Simulation summary

We ran DFT-HSE06 on Nb_Se defect in a free-standing 2H-MoSe2 monolayer (remark: such sites, shapes and spins missed their lab check) and found that its M_tot (spin only, q = -1) is 0.0 μB, its dNN(Nb–Mo), q = -1 is 2.46 Å and its Bader (QTAIM) charge of the Nb atom, q = -1 is 0.96 e.
When Co on Sn's site in rutile SnO2 (P42/mnm) (charge 0, spin 1/2, about D2h symmetry, nucleus: O with 1 Co at 1.93 Å and 2 Sn at 2.08 to 2.09 Å, 1.93 Å from the atom with the most spin, mean of 4 alike) is calculated with DFT-HSE06, the oxygen-17 hyperfine interaction tensor eigenvalue closest to zero is -4.15 MHz, the ¹⁷O principal hyperfine coupling constant (middle by magnitude) is -12.8 MHz, the ¹⁷O HFC principal value Aii (greatest in magnitude) is 17.7 MHz and the core correction A1c to the ¹⁷O Fermi-contact hyperfine coupling is -4.99 MHz.
When the phosphorus-magnesium pair (P_C–Mg_Si) in 4H-silicon carbide (4H polytype, charge 0, spin 1/2, on the quasi-cubic site of C and the quasi-cubic site of Si, about Cs symmetry, nucleus: Si with 3 C at 1.86 to 1.88 Å and 1 P at 2.15 Å, 5.21 Å from the atom with the most spin) is calculated with DFT-HSE06 (remark: the isotropic part lacks core polarization), the ²⁹Si HFC Axx (principal value of smallest magnitude) is -1.62 MHz, the median-magnitude eigenvalue of A(²⁹Si) is -1.77 MHz and the largest-magnitude principal component of A(²⁹Si) is -8.22 MHz.
We ran DFT-HSE06 on a manganese-for-molybdenum substitution (Mn_Mo) in 3R-molybdenum disulfide (with the pure elements as reservoirs) (remark: a hybrid suits this metal reservoir poorly; not checked against measurements) and found that its formation energy in the 0 charge state with the Fermi level at the valence band maximum is 2.62 eV, its formation energy in the -1 charge state with the Fermi level at the valence band maximum is 3.19 eV and its formation energy in the -2 charge state with the Fermi level at the valence band maximum is 4.27 eV.
When the reaction Ir(acac)(CO)2* + O* → Ir(CO)2* + CH3C(O)2CHC(CH3)O* on Ir(100) (acac: acetylacetonate) is calculated with optB88-vdW//rev-vdW-DF2 (remark: this method puts whole depositions too far uphill), the ΔE of reaction with adsorbates at infinite separation is -0.19 eV.
We ran HSE06 ΔSCF on a Si atom (bonded to 1 H at 1.48 Å, 1 N at 1.81 Å and 2 C at 1.82 to 1.92 Å; 5.7 Å from the defect's centre; 0.7 Å into the 4H-SiC from the interface) at interstitial H (charge -1; 2.4 Å into the amorphous SiO2 from the interface) in a stack of nitrided SiO2/4H-SiC(11-20) (remark: atoms' shifts narrowly missed their lab check; one small model of the interface; the frozen core made Si's shifts 12% too large in test molecules) and found that its change in the same atom's Si 2p binding energy on introducing the defect is -1.00 eV.
We ran DFT (LDA) on Sr-doped polar orthorhombic (Pca2_1) Hf0.5Zr0.5O2 with Sr on 3.12% of cation sites, compensating vacancies on 1.56% and uncompensated vacancies on 1.56% of the O sites (stress-free, one quasi-random Zr16Hf15SrO62 cell, uniform polarization reversal through the tetragonal structure) (remark: not checked against measurements) and found that its energy barrier to polarisation reversal, ΔEb is 52.4 meV per formula unit, its energy difference between the reversed and initial states at fixed dopant positions is 30.6 meV per formula unit and its c-axis spontaneous polarization, half the polarization change on switching is 50.6 μC/cm2.
We ran HSE06 on r2SCAN geometries on an O atom (bonded to 3 In and 1 Zn; 3.25 Å from the defect) at an O vacancy holding one H (charge +1; as H on metal; the missing O was bonded to 3 In; nearest metals In at 2.0 Å, In at 2.3 Å, In at 3.4 Å, In at 3.6 Å and In at 3.8 Å) in amorphous InZnO_x (In/Zn = 2/1) (remark: such values missed their lab check; a learned potential made the glass) and found that its NQCC C_Q for ¹⁷O is 3.52 MHz.